Simulation summary

With r2SCAN+SOC, we obtain for a sheet of Li2OsCl6 (R-3) (1 layer) a largest single-site spin moment (m_max) of 1.420 μ_B and a magnitude of the largest atomic orbital magnetic moment of 0.476 μ_B.

Calculations on a P-for-Ge substitution (P(Ge)) (site 3 of 10) in Ge10Si5C (Pm) (1/20 substitution) with HSE06 yield a substitution energy of 0.0 eV.

With HSE12, we obtain for a (100) slab of AgZrMg (P4/nmm) (11.5-Å-thick slab) a calculated energy band gap of 0.0 eV.

With PBEsol, we obtain for CoFe2Nb3Ti6 (Cmmm) a D(E) averaged from about 0.4 eV below to about 0.4 eV above EF of 0.940 states/eV per atom, a spin polarization near the Fermi level of 3.46 %, a Voigt–Reuss–Hill shear modulus of 48.02 GPa, a Young's modulus (Voigt–Reuss–Hill average) of 131.2 GPa, a frequency of the highest optical mode at Γ in the computed cell of 282.8 cm^-1 and a largest single-site spin moment (m_max) of 0.420 μ_B.

With HSE06, we obtain for a neutral Cl vacancy (site 1 of 2) in Zr6CoCl15 (Im-3m) (44-atom cell) a calculated largest Eg near the Fermi energy of 1.101 eV, a net μ_spin per cell of 1 μ_B and a largest single-site spin moment (m_max) of 0.741 μ_B.

Calculations on Ga2Ti6C (Fm-3m) with mBEEF yield a D(E) averaged from about 0.4 eV below to about 0.4 eV above EF of 0.915 states/eV per atom, a spin polarization near the Fermi level of -11.99 % and a largest single-site spin moment (m_max) of 0.410 μ_B.

Calculations on a (110) slab of Al3Rh2Ti (P4/mmm) (4.2-Å-thick slab) with r2SCAN+SOC yield a calculated energy band gap of 0.0 eV.

Calculations on a sheet of PtSSe (P-3m1) (4 layers) with r2SCAN+D3(BJ) yield an ionisation energy of 5.8 eV.

With LDA, we obtain for YZr4N4 (I4/m) a D(E) averaged from about 0.2 eV below to about 0.2 eV above EF of 0.351 states/eV per atom.

Calculations on the (100) surface of Sr2Fe2OSe2F2 (I4/mmm) (8.0 Å film) with HSE06 (remark: doubtful: it includes the strain energy of another functional's geometry) yield a surface formation energy of 1.0 J/m2.

Calculations on Se substituting for I in a sheet of CaTlTeI (1 in 9) with HSE06 (remark: doubtful) yield an EA of 5.5 eV.

With rev-vdW-DF2, we obtain for a neutral Pd antisite on the Ca site (Pd(Ca)) (16-fold site) in Ag2Pd7Ca3 (C2/m) (36 atoms/cell) a D(E) averaged from about 0.4 eV below to about 0.4 eV above EF of 0.536 states/eV per atom.

With DD-RSH-CAM, we obtain for Au2CaGeS2Se2 (C2) a calculated largest Eg near the Fermi energy of 2.106 eV and a calculated electronic gap between occupied and empty levels of 2.106 eV.

Calculations on a (001) slab of chromium antimony trisulfide (CrSbS3) (Pnma) (18.8-Å-thick slab) with mBEEF yield an ionisation energy of 5.7 eV.

Calculations on CuBeS2 (P-4m2) with LAK yield a D(E) averaged from about 0.4 eV below to about 0.4 eV above EF of 0.489 states/eV per atom.

Calculations on a neutral Ni vacancy (V(Ni)) (3-fold site) in Ni20Fe3B6 (Fm-3m) (29 atoms/cell) with r2SCAN yield a mean outward relaxation of the nearest neighbours around the defect of 0.034 Å and a maximum atomic displacement in the host lattice of 0.351 Å.

With PBEsol, we obtain for the (010) surface of Hf3P (Cmcm) (5.1 Å film) a D(E) averaged from about 0.2 eV below to about 0.2 eV above EF of 1.337 states/eV per atom.

With optB88-vdW, we obtain for Pd3Rh2 (R-3m) a D(E) averaged from about 0.2 eV below to about 0.2 eV above EF of 1.754 states/eV per atom.

Calculations on an Ag-for-Au substitution (Ag(Au)) (site 6 of 7) in Sn6CuAu7Pd2 (Pm) (1/14 substitution) with PBEsol yield a substitution energy of 0.0 eV.

With PBEsol, we obtain for a (100) slab of AlAg3La (I4mm) (8.6-Å-thick slab) a workfunction of 3.6 eV.

Calculations on AlLu2LaO6 (Pmn2_1) with HISS yield a calculated min. direct gap of 6.106 eV.

With PBEsol+SOC, we obtain for a neutral Al vacancy (V(Al)) (site 2 of 2) in Al2InN3 (R3) (24 atoms/cell) a calculated largest Eg near the Fermi energy of 0.802 eV and a calculated electronic gap between occupied and empty levels of 0.149 eV.

With HSE06, we obtain for Sn4Pd5Ag3Zr4 (P-43m) a formation enthalpy of -0.6 eV atom⁻¹.

With HSE06, we obtain for NiPt5GeSi2 (Amm2) (remark: doubtful: it includes the strain energy of another functional's geometry) a formation enthalpy of -0.7 eV atom⁻¹.